Calculated properties

r²SCAN gives intermetallic Mo$_3$Ru$_3$Ga$_2$ (No. 160) (+1% biaxial strain in the (0001) plane) a calculated energy gap of 0.00 eV. BEEF-vdW predicts that Sc8Ru2ZnHg (I4/mmm) has a calculated energy gap of 0.00 eV.